Simulation summary

Calculations on the band of the O-H stretch of OH bonded to Si (2 modes per cell) at the reacting site before the step O-H* + SiMe3(OMe) → O-SiMe2(OMe)* + CH4 on amorphous SiO2 with 4.1 OH per nm² (1.5 nm² cell) with rev-vdW-DF2 (remark: one small patch, and a learned potential made the glass) yield a mean internuclear distance r of the bonds taking part in the stretch of 0.970 Å.
Calculations on the band of the Si-O stretch of O bonded to Hf and Si (mixed with the Hf-O stretch of O bonded to Hf and Si; one mode per cell) at the reacting site after the step O-H* + HfCl4 → O-HfCl3* + HCl on β-Si3N4(0001) surface terminated with 6.0 OH and 6.0 NH per nm² (cell area 1.5 nm²) with r2SCAN+rVV10 (remark: the product may have lower forms) yield a mean internuclear distance r of the bonds taking part in the stretch of 1.637 Å, a longitudinal interatomic force constant (Cartesian IFC) of the bond of 20.9 eV/Å² and a fraction of the band's vibrational character from the assigned motion of 63 %.
With GGA-PBEsol, we obtain for the band of the Hf-F stretch of F bonded to two Hf (3 modes per cell) on HfO2 (amorphous, F coverage 6.7 nm⁻²) (cell area 1.2 nm²) (remark: one small patch, and a learned potential made the glass) a mean internuclear distance r of the bonds taking part in the stretch of 2.080 Å.
With r2SCAN+rVV10, we obtain for the band of the Sn-B stretch of BH2 bonded to Si and Sn (one mode per cell) at the reacting site after the step BH3(g) → BH2* + H* (at the two atoms of one dimer (bare Si and bare Sn)) on clean Si(001)-(2×1) surface (cell area 2.4 nm²) (remark: the product may have lower forms) a mean internuclear distance r of the bonds taking part in the stretch of 2.204 Å and a longitudinal interatomic force constant (Cartesian IFC) of the bond of 7.6 eV/Å².
Calculations on the band of the symmetric C-H stretch of CH3 bonded to Si (3 modes per cell) at the reacting site after the step SiMe3(NMe2) → SiMe3* + NMe2* on clean Cu(110) (cell area 1.1 nm²) with GGA-PBEsol (remark: the product may have lower forms) yield a mean internuclear distance r of the bonds taking part in the stretch of 1.107 Å.
Calculations on the band of the O-H stretch of weakly hydrogen-bonded OH bonded to Ga and W (one mode per cell) at the reacting site after the step O-H* + WF6 → O-WF5* + HF on OH-terminated amorphous InGaZnO4 (6.9 OH nm⁻²) (cell area 1.2 nm²) with GGA-PBEsol (remark: one small patch, and a learned potential made the glass; the product may have lower forms) yield a mean internuclear distance r of the bonds taking part in the stretch of 0.983 Å.
Calculations on the band of the Si-H stretch of SiH bonded to two Ge and Si (2 modes per cell) at the reacting site before the step H* + H* → H2(g) (at the two atoms of one dimer (Si-H and Si-H)) on otherwise clean Si0.25Ge0.75(001)-2×1 (cell area 2.5 nm²) with rev-vdW-DF2 yield a mean internuclear distance r of the bonds taking part in the stretch of 1.506 Å.
Calculations on the band of the antisymmetric C-H stretch of CH3 bonded to N (the 2nd highest in wavenumber of 3 such; 12 modes per cell) at the reacting site after the step Hf(NMe2)4 → Hf(NMe2)3* + NMe2* on clean GaN(10-10) (cell area 1.0 nm²) with r2SCAN+rVV10 (remark: the product may have lower forms) yield a mean internuclear distance r of the bonds taking part in the stretch of 1.098 Å and a longitudinal interatomic force constant (Cartesian IFC) of the bond of 28.4 eV/Å².
Calculations on the band of the Al-O stretch of OH bonded to two Al (one mode per cell) at the reacting site after the step O-H* + O-SiMe2(NMe2)* → (O)2SiMe2* + HNMe2 (earlier: SiMe2(NMe2)2 binds at O-H and loses NMe2 as HNMe2) on hydroxylated alpha-Al2O3 (0001) carrying 15.3 × 10¹⁴ bridging OH/cm² (cell area 1.4 nm²) with r2SCAN+rVV10 (remark: the product may have lower forms) yield a mean internuclear distance r of the bonds taking part in the stretch of 1.814 Å and a longitudinal interatomic force constant (Cartesian IFC) of the bond of 11.2 eV/Å².
With rev-vdW-DF2, we obtain for the band of the symmetric Hf-Cl stretch of Cl bonded to Hf and Rh (one mode per cell) at the reacting site after the step HfCl4 → HfCl3* + Cl* on clean Rh(111) (cell area 1.0 nm²) (remark: the product may have lower forms) a mean internuclear distance r of the bonds taking part in the stretch of 2.410 Å.
With r2SCAN+rVV10, we obtain for the band of the antisymmetric Mo-C stretch of C bonded to Mo and O (mixed with the skeletal bend at C bonded to Mo and O; 2 modes per cell) at the reacting site after the step Mo(CO)6 → Mo(CO)5* + CO* on clean W(110) (cell area 1.1 nm²) (remark: the product may have lower forms) a mean internuclear distance r of the bonds taking part in the stretch of 2.038 Å, a longitudinal interatomic force constant (Cartesian IFC) of the bond of 6.6 eV/Å² and a fraction of the band's vibrational character from the assigned motion of 39 %.
Calculations on the band of the C-H stretch of CH3 bonded to N (the 3rd highest in wavenumber of 6 such; one mode per cell) at the reacting site after the step Hf(NMe2)4 → Hf(NMe2)3* + NMe2* on clean AlN(10-10) (cell area 0.9 nm²) with rev-vdW-DF2 (remark: the product may have lower forms) yield a mean internuclear distance r of the bonds taking part in the stretch of 1.100 Å.
Calculations on the band of the W-C stretch of C bonded to O, two Ru and W (mixed with the W-C stretch of C bonded to O and W; one mode per cell) at the reacting site after the step W(CO)5* → W(CO)4* + CO* (earlier: W(CO)6 dissociates at its bond to CO) on clean Ru(0001) (cell area 1.0 nm²) with r2SCAN+rVV10 (remark: the product may have lower forms) yield a mean internuclear distance r of the bonds taking part in the stretch of 2.057 Å, a longitudinal interatomic force constant (Cartesian IFC) of the bond of 9.4 eV/Å² and a fraction of the band's vibrational character from the assigned motion of 29 %.
With r2SCAN+rVV10, we obtain for the band of the antisymmetric Si-O stretch of O bonded to two Si (one mode per cell) at the reacting site after the step O-H* + SiMe3(NMe2) → O-SiMe3* + HNMe2 on Si0.5Ge0.5(100) decorated with OH on each dimer's Si atom and H on its Ge atom, zigzag along the row (cell area 1.2 nm²) (remark: one random arrangement of the alloy; the product may have lower forms) a mean internuclear distance r of the bonds taking part in the stretch of 1.641 Å and a longitudinal interatomic force constant (Cartesian IFC) of the bond of 23.8 eV/Å².
With r2SCAN+rVV10, we obtain for the band of the antisymmetric C-H stretch of CH3 bonded to Si (6 modes per cell) at the reacting site after the step SiMe3(NMe2) → SiMe3* + NMe2* on clean Au(111) (cell area 1.2 nm²) (remark: the real surface's full reconstruction is left out; the product may have lower forms) a mean internuclear distance r of the bonds taking part in the stretch of 1.095 Å and a longitudinal interatomic force constant (Cartesian IFC) of the bond of 30.0 eV/Å².
With rev-vdW-DF2, we obtain for the band of the C-H stretch of CH3 bonded to Mo and Si (the lower in wavenumber of 2 such; 2 modes per cell) at the reacting site after the step SiMe3(NMe2) → SiMe3* + NMe2* on clean Mo(110) (cell area 1.1 nm²) (remark: the product may have lower forms) a mean internuclear distance r of the bonds taking part in the stretch of 1.137 Å.
Calculations on the band of the O-H stretch of hydrogen-bonded OH bonded to Si (11 modes per cell) at the reacting site before the step O-H* + HfCl4 → O-HfCl3* + HCl on 4H-SiC(0001) with 1 ML of OH atop the surface Si atoms (cell area 1.0 nm²) with rev-vdW-DF2 (remark: an idealized termination) yield a mean internuclear distance r of the bonds taking part in the stretch of 0.983 Å.